Simulation summary

Q: What does r2SCAN give for the (100) surface of YIr4Ge6 (I-42m) (9.9 Å film)?
A: The theoretical band gap is 0.00 eV.

Task: estimate the HSE06 result for Lu2TiO5(001) (Cmcm, no. 63) (t_film = 10.3 Å).
Answer: theoretical band gap 4.35 eV

Task: estimate the LDA result for CdGa4Sb4S (Cm, no. 8).
Answer: theoretical band gap 0.00 eV

Task: estimate the TM result for CaPt2GaSi (P4/nmm, no. 129).
Answer: theoretical band gap 0.00 eV

Task: estimate the PBEsol result for PtGaS(001) (P21, no. 4) (t_film = 8.4 Å).
Answer: theoretical band gap 0.00 eV

Task: estimate the HSE06 result for a (001) surface slab of Mg5In2Sn2 (roughly 12 angstroms thick, using the ordered phase's crystallographic axes, outermost indium atoms replaced by cadmium).
Answer: theoretical band gap 0.00 eV

Q: What does HSEsol give for LaPdSn (Pnma, no. 62)?
A: The theoretical band gap is 0.00 eV.

Task: estimate the HSE06 result for LaYZn2In2(11-20) (P-3m1, no. 164) (t_film = 7.0 Å).
Answer: theoretical band gap 0.00 eV

Q: What does HSEsol give for Sc4RhGa3(110) (P4/mmm, no. 123) (t_film = 9.3 Å)?
A: The theoretical band gap is 0.00 eV.

Q: What does PBEsol give for Cu3Al4(11-20) (R3m, no. 160) (t_film = 5.5 Å)?
A: The theoretical band gap is 0.00 eV.

Task: estimate the HSE06 result for NaNiO2 (Pmmn).
Answer: theoretical band gap 0.00 eV

Task: estimate the HSE06 result for Sr4Cu2Al3 (C2/m, no. 12).
Answer: theoretical band gap 0.00 eV

Q: What does HSE06 give for TaNb4Se2S2(001) (C2/m, no. 12) (t_film = 6.9 Å)?
A: The theoretical band gap is 0.00 eV.

Q: What does PBEsol give for LaIr2 (Fd-3m, no. 227)?
A: The theoretical band gap is 0.00 eV.
In the lab, LaIr2 (Fd-3m) shows a band gap of 0 eV (a metal, no gap).

Q: What does r2SCAN give for Ta3Nb5Pb (Imm2, no. 44)?
A: The theoretical band gap is 0.00 eV.

Q: What does HSE06 give for Zr3C2 (Immm)?
A: The theoretical band gap is 0.00 eV.

Q: What does HSE06 give for CdHg2S3 (Cmc21)?
A: The theoretical band gap is 1.02 eV.

Task: estimate the HSEsol result for Tl2ReCl2Br4(001) (C2/m, no. 12) (t_film = 5.9 Å) (remark: not the ground state).
Answer: theoretical band gap 2.38 eV

Task: estimate the HSE06+D3(BJ) result for GaS (Amm2).
Answer: theoretical band gap 2.38 eV
In experiments on GaS (phase not stated), the band gap is 2.5 eV (indirect, bulk).

Task: estimate the HSE06 result for ordered Zr0.75Ti0.25Rh(110) (P4/mmm, no. 123) (t_film = 8.8 Å).
Answer: theoretical band gap 0.00 eV

Task: estimate the DD-r²SCANH result for ordered Zn0.5Cd0.5SnO3 (R32, no. 155).
Answer: theoretical band gap 3.40 eV

Task: estimate the PBEsol result for Ta2Pd(001) (Fmmm, no. 69) (t_film = 12.8 Å).
Answer: theoretical band gap 0.00 eV

Task: estimate the r2SCAN result for Ti5WCo4(110) (P4/mmm, no. 123) (t_film = 4.3 Å).
Answer: theoretical band gap 0.00 eV

Q: What does HSE06 give for Zr2TaC2N(11-20) (P3m1, no. 156) (t_film = 9.7 Å)?
A: The theoretical band gap is 0.00 eV.

Task: estimate the SG4 result for a (010) surface slab of Nb3Ru (thickness ≈ 9 Å, indexed as {110} in the underlying cubic cell, Mo substituted for the outermost Nb).
Answer: theoretical band gap 0.00 eV

Task: estimate the HSE06 result for TaMoSi (Ima2, no. 46).
Answer: theoretical band gap 0.00 eV

Task: estimate the PBEsol result for CaNbRh2 (P4/mmm).
Answer: theoretical band gap 0.00 eV

Task: estimate the LDA result for Mn3Ga2Al (P2/m, no. 10).
Answer: theoretical band gap 0.00 eV

Q: What does GAM give for the (10-11) surface of Bi (P63/mmc) (7.7 Å film)?
A: The theoretical band gap is 0.00 eV.
Experiment gives Bi (phase not stated) a band gap of 0.8 eV (monolayer, planar honeycomb bonded to SiC(0001), topologically nontrivial gap).

Task: estimate the PBEsol result for Ca5Zn4Ga (P4/mmm).
Answer: theoretical band gap 0.00 eV

Task: estimate the PBEsol result for CdSn4Te5(100) (I4/mmm, no. 139) (t_film = 8.8 Å).
Answer: theoretical band gap 0.40 eV

Q: What does TASK give for TiMo3(010) (Cmmm, no. 65) (t_film = 11.2 Å)?
A: The theoretical band gap is 0.00 eV.